Computed values

* Pd3AgCu2 (space group P4/mmm, No. 123), neutral Cu antisite on the Pd site (8-fold site), 24-atom cell: r²SCAN+D3(BJ) density of electronic states g(E) within roughly 0.4 eV on either side of the Fermi level 0.644 states/eV per atom
* Pd3In (space group P63/mmc, No. 194): HISS density of electronic states g(E) within roughly 0.2 eV on either side of the Fermi level 0.277 states/eV per atom